Calculated properties

Q: What does r2SCAN+rVV10 give for clean monoclinic ZrO2(-111) substrate after C2H6 adsorption (coverage 0.75 per nm², intact)?
A: The shortest bond from adsorbate H to surface Zr is 2.66 Å, the largest change in C-H bond length on adsorption is 0.007 Å and the largest change in C-C bond length on adsorption is -0.003 Å.